First-principles data

## monoclinic Pb17PdTi6O36 (Cm, No. 8)
HSE06 results
calculated fundamental gap including spin–orbit effects: 1.42 eV

## cubic Rb2SrXeO6 (Fm-3m, No. 225)
r2SCAN results
cell volume per atom: 16.0 Å³ per atom

## orthorhombic CsRbNa2TiO4 (Ima2, No. 46)
r²SCAN+rVV10 results
net magnetization: 0.00 μ_B/atom

## rhombohedral LiMgPO4 (R3, No. 146)
r²SCAN+U, scaled to measurement results
photoluminescence (PL) emission energy of divalent manganese from r2SCAN with a Hubbard U correction: 2.45 eV

## orthorhombic PdPS (Pbcn, No. 60)
r2SCAN results
E_f: -0.51 eV per atom

## tetragonal KLi2VS4 (I-42m, No. 121)
r2SCAN results
cell volume per atom: 22.5 Å³ per atom

## Na5WSbSe8 (C2)
r2SCAN results
cell volume per atom: 28.7 Å³ per atom

## Ba2CdCrO6 (Fm-3m)
r²SCAN+U results
net magnetization: 0.00 μ_B/atom

## tetragonal LiPd2Ga (P4/mmm, No. 123)
r2SCAN results
theoretical density: 8.82 g/cm³
energy above the convex hull of competing phases: 23 meV/atom
crystal binding energy relative to isolated atoms: 3.83 eV per atom
density of states at the Fermi level: 0.20 per eV per atom

## spinel CdAl2O4
the study of doping limits (r²SCAN, against HSE06's band edges) results
lowest Fermi level attainable by p-type doping, referenced to the VBM: 2.48 eV
upper limit of the Fermi level under n-type doping, measured down from the CBM: 0.94 eV

## orthorhombic CeZr2N4(102) surface (Pnma, No. 62)
r2SCAN results
surface energy γ: 1.43 J m-2

## monoclinic RbSc4S6 (C2/m, No. 12)
r2SCAN results
surface energy of the most stable facet and termination: 0.32 J m-2

## cubic Zn3Ga10As4Te12 (P-43n, No. 218)
r²SCAN+rVV10 results
cell volume per atom: 27.7 Å³ per atom

## tetragonal Cd5In6Al4S20 (I-4, No. 82)
HSE06 results
calculated band gap E_g: 3.06 eV

## tetragonal LiMg2AlV4O8 (I4/mmm, No. 139)
r²SCAN+U results
theoretical density: 4.49 g/cm³
energy above the convex hull of competing phases: 40 meV/atom

## hexagonal Sc2ZrN3 (P63/mmc, No. 194)
r2SCAN results
theoretical density: 5.33 g/cm³
energy above the convex hull of competing phases: 55 meV/atom
crystal binding energy relative to isolated atoms: 6.77 eV per atom
density of states at the Fermi level: 0.05 per eV per atom

## rhombohedral Pb2MgTeO6 (R3, No. 146), neutral V_O center
r2SCAN results
vacancy-induced change in total magnetic moment: 0.00 μ_B

## ZrRuTe (F-43m)
r²SCAN+rVV10 results
calculated smallest direct gap: 1.52 eV

## CuBe4AlO6 (R-3m), (01-12) surface
r²SCAN+U results
ionization potential (IP): 5.09 eV

## tetragonal W8ReAl2Si6 (I4mm, No. 107)
r2SCAN results
theoretical density: 12.86 g/cm³
energy above the convex hull of competing phases: 12 meV/atom
crystal binding energy relative to isolated atoms: 6.50 eV per atom
density of states at the Fermi level: 0.27 per eV per atom

## CaZn(CO3)2 (Pmna)
PBEsol, at the ground state's structure results
estimated energy of the trivalent cerium 5d state below the bottom of the conduction band: 0.87 eV

## ZrAl2Ge (Pmma), (101) surface
r2SCAN results
surface energy γ: 1.20 J m-2

## hexagonal NiZn2 (P63/mmc, No. 194)
r2SCAN results
net magnetization: 0.00 μ_B/atom

## RhIn2Ga (P42/mnm), (100) surface
r²SCAN+rVV10 results
workfunction: 4.10 eV

## rhombohedral Sc3Ti3N5 (R3m, No. 160)
r2SCAN results
cell volume per atom: 11.2 Å³ per atom

## Sc2AlN (C2/c), element: Al
r2SCAN results
avg. E_bind per interstitial Al atom: -0.09 eV
V_avg for Al intercalation: -0.03 V
volume increase of the Al-filled structure relative to the unfilled host: 5.1 %
number of Al atoms inserted per formula unit: 0.33
energy of the Al-filled structure relative to competing phases: 155 meV/atom

## monoclinic AgV4S8 (Cm, No. 8)
r2SCAN results
E_f: -0.96 eV per atom

## orthorhombic LaAl2N3 (Cmc21, No. 36), neutral V_N center, N-rich growth conditions
r2SCAN results
energy of formation: 4.30 eV

## NaGdGe38Te8Se32 (P1)
r2SCAN results
remark: the magnetic order is undecided
net magnetization: 0.09 μ_B/atom

## orthorhombic PtRuP8F24(001) surface (Amm2, No. 38)
r²SCAN+rVV10 results
remark: perhaps lowered by a distortion
surface energy γ: 0.16 J m-2

## rhombohedral K3LaIr6O19 (R3, No. 146)
r2SCAN results
largest site-resolved magnetic moment: 0.45 μ_B
saturation magnetization: 0.00 T
magnitude of the spin polarisation P at the Fermi energy: 0.00 %
energy by which FM order is favored over the best competing order: -6 meV per magnetic atom

## Sr3CuMgP2F3 (P-3m1)
r2SCAN results
cell volume per atom: 19.3 Å³ per atom